Within r2SCAN+D3(BJ)-ATM, a (010)-oriented surface of bismuth niobate (C2/c, No. 15) (5.6 Å thick film) is found to have an ionization potential (IP) of 7.83 eV.
A 2D form of Br2 Cd1 I2 Pb1 (C2/m, No. 12) (1-layer) was studied in r2SCAN+D3(BJ), where its ionization potential (IP) equals 6.71 eV.